tetragonal CoCuAs (P4/nmm, No. 129) / r²SCAN / 3d-projected electron count per Co site in the occupied bands: 8.0 / centroid of the occupied Co 3d PDOS (EF = 0): -2.02 eV / 3d-projected electron count per Cu site in the occupied bands: 9.7 / centroid of the occupied Cu 3d PDOS (EF = 0): -3.13 eV / 4s-projected electron count per As site in the occupied bands: 1.7 / centroid of the occupied As 4s PDOS (EF = 0): -12.23 eV